DFT results

compound	symmetry	system	functional	remark	result	experiment
tantalum carbide TaC	-	(11-20)-oriented slab, thickness ≈ 11 Å, Ge substituted for the outermost C	LDA	-	vacuum work function 5.00 eV	-
molybdenum gallium silicide MoGaSi	P3212	(0001) surface plane, slab thickness = 6.6 Å	RPBE	doubtful: it includes the strain energy of another functional's geometry	γ_surf 1.78 J/m2	-
magnesium vanadium chromium oxide MgVCrO4	Imma	-	PBEsol	-	maximum local spin moment 2.642 Bohr magnetons	-
BAs	P63/mmc	sheet, 2 layers	r2SCAN	-	conduction band minimum below the vacuum level 4.73 eV	-
ordered Mg0.5Zn0.5O	R3m	(11-20) surface plane, slab thickness = 8.1 Å	PBEsol	-	ionization energy 5.54 eV	-
α-NiS	-	(10-10) surface plane, slab thickness = 8.8 Å	PBEsol	-	average nearest-neighbor distance 2.300 Å; film thickness (nucleus to nucleus) 7.706 Å; shortest interatomic contact 2.285 Å	-
SeTe	C2	-	HSE06@PBE	-	calculated lowest direct bandgap 0.533 eV	Se0.5Te0.5 (alloy, P3121): optical gap 0.75 eV (approximate, nominal composition, optical absorption)
molybdenum chromium boride MoCr3B4	Amm2	-	PBEsol	-	DOS within ~0.4 eV of E_F 0.630 states/eV per atom	-